Computed values

crystal; space group; case; theory; remark; result
gallium monoxide (GaO); P4₁2₁2; F_O center, at the chemical potential limit most favorable to the defect; r2SCAN with HSE06 band edges; further charges may be stable; formation energy with Fermi level in mid gap 0.71 eV
Mg₂PN₃; Cmc2₁; substitutional vanadium on the magnesium site, at the chemical potential limit most favorable to the defect; r2SCAN with HSE06 band edges; -; formation energy with Fermi level in mid gap 1.73 eV
bixbyite indium oxide; -; (C_O + Si_In) complex; DFT-HSE06; "C_O–Si_In(+4) has rearranged away from the named sites; the host may rearrange around C_O(+4)"; binding energy (positive if they attract) (C_O(+4) + Si_In(+1) + e⁻ → C_O–Si_In(+4)) 1.41 eV
alpha-quartz silica; P3₂21; (Al_Si + Mg_Si) complex; DFT-HSE06; the host may rearrange around Al_Si–Mg_Si(+1); net spin moment (charge +1) 2 μB